Simulation summary

Ni2F5 (C2/c)
functional: r2SCAN+U
site magnetic moment (max.): 2.21 Bohr magnetons
μ0M: 0.73 T

rhombohedral AlBBaCO6 (R3c)
functional: DFT (PBE)
formation energy: -2.45 eV atom⁻¹

orthorhombic AgSeTl (Pnma)
functional: HSE06 hybrid DFT
calculated VBM–CBM gap: 1.16 eV

monoclinic Al2N5TaZn2 (Cc)
functional: r2SCAN meta-GGA
net magnetization: 0.00 μB per atom

tetragonal I5KSn2 (I4/mcm)
functional: HSE06 hybrid DFT
calculated VBM–CBM gap: 2.00 eV

orthorhombic CsHgS3Y (Cmcm)
functional: r2SCAN+rVV10
crystal density: 5.11 g/cc
signed distance to the hull of all other phases (positive above): 2 meV per atom
E_coh: 4.05 eV atom⁻¹

tetragonal La2MgZn2 (P4/mbm)
functional: r2SCAN meta-GGA
cell volume per atom: 27.0 Å3/atom

cubic COTm2 (Fd-3m)
functional: r2SCAN meta-GGA
formation energy: -2.06 eV atom⁻¹

LaHCl2 (P63/mmc)
functional: rev-vdW-DF2
net magnetization: 0.00 μB per atom

Cs2NiSb2 (Ibam)
functional: r2SCAN meta-GGA
crystal density: 4.57 g/cc
signed distance to the hull of all other phases (positive above): 168 meV per atom
E_coh: 2.55 eV atom⁻¹
density of states at the Fermi energy: 0.84 per eV per atom

orthorhombic H4La2O2Pt (Fmmm)
functional: HSE06 hybrid DFT
calculated minimum direct band gap: 2.82 eV

triclinic CuP3Rb2S9 (P1)
functional: r2SCAN meta-GGA
cell volume per atom: 28.3 Å3/atom